First-principles data

DFT (r2SCAN) run on LaSc(BO₃)₂ (R3̄) finished: K/μ = 2.81, speed of sound (longitudinal) = 7.09 km s⁻¹, transverse speed of sound = 3.48 km s⁻¹, average elastic wave velocity vm = 3.91 km s⁻¹, Debye temperature TD = 511 K, minimal lattice thermal conductivity (k_min) = 1.5 W m⁻¹ K⁻¹
DFT (r2SCAN) run on LiErGe (P-62m) (remark: metallic, and in good metals electrons carry most of the heat) finished: K/μ = 1.22, speed of sound (longitudinal) = 4.49 km s⁻¹, transverse speed of sound = 2.81 km s⁻¹, average elastic wave velocity vm = 3.09 km s⁻¹, Debye temperature TD = 341 K, minimal lattice thermal conductivity (k_min) = 0.77 W m⁻¹ K⁻¹
DFT (r2SCAN) run on La₂ZnGa (P4/mmm) (remark: metallic, and in good metals electrons carry most of the heat) finished: K/μ = 1.98, speed of sound (longitudinal) = 3.63 km s⁻¹, transverse speed of sound = 1.99 km s⁻¹, average elastic wave velocity vm = 2.22 km s⁻¹, Debye temperature TD = 221 K, minimal lattice thermal conductivity (k_min) = 0.47 W m⁻¹ K⁻¹
DFT (r2SCAN) run on CaYRh₄Ge₄ (P4/mmm) (remark: metallic, and in good metals electrons carry most of the heat) finished: K/μ = 1.91, speed of sound (longitudinal) = 5.28 km s⁻¹, transverse speed of sound = 2.93 km s⁻¹, average elastic wave velocity vm = 3.27 km s⁻¹, Debye temperature TD = 374 K, minimal lattice thermal conductivity (k_min) = 0.92 W m⁻¹ K⁻¹
DFT (r2SCAN) run on EuAl (Pmmn) (remark: metallic, and in good metals electrons carry most of the heat) finished: K/μ = 1.54, speed of sound (longitudinal) = 3.62 km s⁻¹, transverse speed of sound = 2.13 km s⁻¹, average elastic wave velocity vm = 2.36 km s⁻¹, Debye temperature TD = 235 K, minimal lattice thermal conductivity (k_min) = 0.49 W m⁻¹ K⁻¹
DFT (r2SCAN) run on Ag5IO6 (R-3c) finished: K/μ = 6.27, speed of sound (longitudinal) = 3.99 km s⁻¹, transverse speed of sound = 1.45 km s⁻¹, average elastic wave velocity vm = 1.64 km s⁻¹, Debye temperature TD = 205 K, minimal lattice thermal conductivity (k_min) = 0.67 W m⁻¹ K⁻¹
DFT (r2SCAN) run on NiRh4Pt3 (I4/mmm) (remark: metallic, and in good metals electrons carry most of the heat) finished: K/μ = 2.16, speed of sound (longitudinal) = 5.14 km s⁻¹, transverse speed of sound = 2.75 km s⁻¹, average elastic wave velocity vm = 3.07 km s⁻¹, Debye temperature TD = 379 K, minimal lattice thermal conductivity (k_min) = 1.0 W m⁻¹ K⁻¹
r2SCAN+rVV10 run on CuInTiTe₃ (Cmcm) (remark: metallic, and in good metals electrons carry most of the heat) finished: K/μ = 1.80, speed of sound (longitudinal) = 3.15 km s⁻¹, transverse speed of sound = 1.78 km s⁻¹, average elastic wave velocity vm = 1.98 km s⁻¹, Debye temperature TD = 201 K, minimal lattice thermal conductivity (k_min) = 0.43 W m⁻¹ K⁻¹
DFT (r2SCAN) run on SrAg2SiSeS3 (P1) finished: K/μ = 2.63, speed of sound (longitudinal) = 3.94 km s⁻¹, transverse speed of sound = 1.98 km s⁻¹, average elastic wave velocity vm = 2.22 km s⁻¹, Debye temperature TD = 233 K, minimal lattice thermal conductivity (k_min) = 0.55 W m⁻¹ K⁻¹
r2SCAN+rVV10 run on Y₆Te₂S (C2/m) (remark: metallic, and in good metals electrons carry most of the heat) finished: K/μ = 1.79, speed of sound (longitudinal) = 4.49 km s⁻¹, transverse speed of sound = 2.54 km s⁻¹, average elastic wave velocity vm = 2.83 km s⁻¹, Debye temperature TD = 280 K, minimal lattice thermal conductivity (k_min) = 0.59 W m⁻¹ K⁻¹
r2SCAN+rVV10 run on PbAl₂I₂Br₆ (C2/m) finished: K/μ = 2.56, speed of sound (longitudinal) = 1.94 km s⁻¹, transverse speed of sound = 0.98 km s⁻¹, average elastic wave velocity vm = 1.10 km s⁻¹, Debye temperature TD = 99 K, minimal lattice thermal conductivity (k_min) = 0.20 W m⁻¹ K⁻¹
DFT (r2SCAN) run on Sr₂Cu₅Zn₄ (Fmmm) (remark: metallic, and in good metals electrons carry most of the heat) finished: K/μ = 2.45, speed of sound (longitudinal) = 4.08 km s⁻¹, transverse speed of sound = 2.10 km s⁻¹, average elastic wave velocity vm = 2.35 km s⁻¹, Debye temperature TD = 267 K, minimal lattice thermal conductivity (k_min) = 0.67 W m⁻¹ K⁻¹
DFT (r2SCAN) run on Ba₂In₂Sn (C2/m) (remark: metallic, and in good metals electrons carry most of the heat) finished: K/μ = 1.51, speed of sound (longitudinal) = 3.18 km s⁻¹, transverse speed of sound = 1.89 km s⁻¹, average elastic wave velocity vm = 2.09 km s⁻¹, Debye temperature TD = 185 K, minimal lattice thermal conductivity (k_min) = 0.34 W m⁻¹ K⁻¹
DFT (r2SCAN) run on Sr₂ZnZrS₅ (Cmc2₁) finished: K/μ = 1.73, speed of sound (longitudinal) = 4.83 km s⁻¹, transverse speed of sound = 2.76 km s⁻¹, average elastic wave velocity vm = 3.06 km s⁻¹, Debye temperature TD = 321 K, minimal lattice thermal conductivity (k_min) = 0.71 W m⁻¹ K⁻¹
DFT (r2SCAN) run on Nb₆AuAl (Pm3̄) (remark: metallic, and in good metals electrons carry most of the heat) finished: K/μ = 2.81, speed of sound (longitudinal) = 5.33 km s⁻¹, transverse speed of sound = 2.62 km s⁻¹, average elastic wave velocity vm = 2.94 km s⁻¹, Debye temperature TD = 336 K, minimal lattice thermal conductivity (k_min) = 0.87 W m⁻¹ K⁻¹
r2SCAN+U run on CaMn₂HfO₆ (R3) finished: K/μ = 2.18, speed of sound (longitudinal) = 6.25 km s⁻¹, transverse speed of sound = 3.33 km s⁻¹, average elastic wave velocity vm = 3.72 km s⁻¹, Debye temperature TD = 490 K, minimal lattice thermal conductivity (k_min) = 1.4 W m⁻¹ K⁻¹
DFT (r2SCAN) run on MnZn₆ (Fm3̄m) (remark: metallic, and in good metals electrons carry most of the heat) finished: K/μ = 1.78, speed of sound (longitudinal) = 4.53 km s⁻¹, transverse speed of sound = 2.57 km s⁻¹, average elastic wave velocity vm = 2.85 km s⁻¹, Debye temperature TD = 344 K, minimal lattice thermal conductivity (k_min) = 0.88 W m⁻¹ K⁻¹
DFT (r2SCAN) run on barium calcium carbonate (BaCa(CO₃)₂) (P321) finished: K/μ = 2.34, speed of sound (longitudinal) = 5.29 km s⁻¹, transverse speed of sound = 2.76 km s⁻¹, average elastic wave velocity vm = 3.09 km s⁻¹, Debye temperature TD = 388 K, minimal lattice thermal conductivity (k_min) = 1.1 W m⁻¹ K⁻¹
DFT (r2SCAN) run on FeRu₆Al₅ (Cmmm) (remark: metallic, and in good metals electrons carry most of the heat) finished: K/μ = 1.79, speed of sound (longitudinal) = 6.84 km s⁻¹, transverse speed of sound = 3.87 km s⁻¹, average elastic wave velocity vm = 4.31 km s⁻¹, Debye temperature TD = 543 K, minimal lattice thermal conductivity (k_min) = 1.5 W m⁻¹ K⁻¹
DFT (r2SCAN) run on RuIrO4 (Cmmm) finished: K/μ = 2.66, speed of sound (longitudinal) = 6.73 km s⁻¹, transverse speed of sound = 3.37 km s⁻¹, average elastic wave velocity vm = 3.78 km s⁻¹, Debye temperature TD = 514 K, minimal lattice thermal conductivity (k_min) = 1.6 W m⁻¹ K⁻¹
DFT (r2SCAN) run on ScTiFe4 (F-43m) (remark: metallic, and in good metals electrons carry most of the heat) finished: K/μ = 1.62, speed of sound (longitudinal) = 6.22 km s⁻¹, transverse speed of sound = 3.62 km s⁻¹, average elastic wave velocity vm = 4.02 km s⁻¹, Debye temperature TD = 496 K, minimal lattice thermal conductivity (k_min) = 1.3 W m⁻¹ K⁻¹
DFT (r2SCAN) run on Eu₂BiS₄ (Pnma) (remark: metallic, and in good metals electrons carry most of the heat) finished: K/μ = 1.87, speed of sound (longitudinal) = 4.15 km s⁻¹, transverse speed of sound = 2.32 km s⁻¹, average elastic wave velocity vm = 2.58 km s⁻¹, Debye temperature TD = 265 K, minimal lattice thermal conductivity (k_min) = 0.58 W m⁻¹ K⁻¹
r2SCAN+U run on Ca₂CrTaO₆ (P2₁/m) finished: K/μ = 1.72, speed of sound (longitudinal) = 7.39 km s⁻¹, transverse speed of sound = 4.22 km s⁻¹, average elastic wave velocity vm = 4.69 km s⁻¹, Debye temperature TD = 618 K, minimal lattice thermal conductivity (k_min) = 1.7 W m⁻¹ K⁻¹
DFT (r2SCAN) run on MgIr6Si4 (P-6m2) (remark: metallic, and in good metals electrons carry most of the heat) finished: K/μ = 2.58, speed of sound (longitudinal) = 5.34 km s⁻¹, transverse speed of sound = 2.70 km s⁻¹, average elastic wave velocity vm = 3.02 km s⁻¹, Debye temperature TD = 371 K, minimal lattice thermal conductivity (k_min) = 1.0 W m⁻¹ K⁻¹